DFT results

Q: What does r2SCAN+D3(BJ) give for monoclinic SeTeW [C2/m, no. 12] (-1% biaxial strain parallel to (100)) (remark: without LO-TO splitting)?
A: The highest-frequency Γ mode without LO–TO splitting is 298 cm⁻¹.

Q: What does PBEsol give for Rb2MnF4 [I4/mmm] (remark: not the ground state; without LO-TO splitting)?
A: The highest-frequency Γ mode without LO–TO splitting is 351 cm⁻¹.

Q: What does r2SCAN give for trigonal F6HfLiRb [P312, no. 149] (remark: without LO-TO splitting)?
A: The highest-frequency Γ mode without LO–TO splitting is 588 cm⁻¹.

Q: What does PBEsol give for orthorhombic GaNi [Cmcm, no. 63] (remark: without LO-TO splitting)?
A: The highest-frequency Γ mode without LO–TO splitting is 276 cm⁻¹.

Task: estimate the HSEsol result for cubic AlCLu3 [Pm-3m, no. 221] (in the Y3AlC lattice) (remark: without LO-TO splitting).
Answer: highest-frequency Γ mode without LO–TO splitting 371 cm⁻¹

Q: What does r2SCAN give for Mg3CaO4 [Pmmm] (remark: without LO-TO splitting)?
A: The highest-frequency Γ mode without LO–TO splitting is 610 cm⁻¹.

Q: What does PBEsol give for monoclinic ordered Sc0.5In0.25Al0.25N [P2/m, no. 10] (remark: without LO-TO splitting)?
A: The highest-frequency Γ mode without LO–TO splitting is 679 cm⁻¹.

Task: estimate the SevenNet-0 (machine-learned potential) result for orthorhombic AuCuPd2V6 [Amm2, no. 38] (-1% uniaxial deformation along [001]) (remark: without LO-TO splitting).
Answer: highest-frequency Γ mode without LO–TO splitting 328 cm⁻¹